Calculated properties

| formula | symmetry | theory | remark | highest optical phonon frequency at Γ [cm-1] |
|---|---|---|---|---|
| Ti3WCoAl5 | P4mm | EAM (force field) | doubtful: it relaxed to a cell whose proportions differ from the given one's by over 8%; without LO-TO splitting | 291 |